In3AlSb3As [Cm] (uniaxial strain ∥ [100]: -0.5%) was studied in LDA, where its strain energy equals 0.172 meV/atom and its uniaxial stress (tension positive) equals -0.334 GPa.

Within r2SCAN, NaLiTeO4 [I-4] (uniaxial strain ∥ [110]: +2.4%) is found to have a volume of 16 Å3/atom.